Simulation summary

1. bare W(110), reaction CHO2* → H* + CO2 at a full inhibitor layer of HCOOH (bound by HCOOH → CHO2* + ½ H2; 7.4 per nm²), 1.48 nm² cell: optB88-vdW//r2SCAN+rVV10 (remark: r2SCAN+rVV10 missed its lab check on layers' densities and losses) reaction energy to the adsorbed products 0.59 eV, reaction energy to the separated products 1.89 eV, E$_{des}$ of the gaseous product 1.30 eV